First-principles data

Task: estimate the GGA-PBE result for CdHgBe₃Se₅ (No. 44) (+2.4% axial strain along [100] at fixed cross-section).
Answer: calculated band gap 1.06 eV

Task: estimate the PBE0 result for ScIn₃N₄ (No. 156).
Answer: calculated band gap 2.20 eV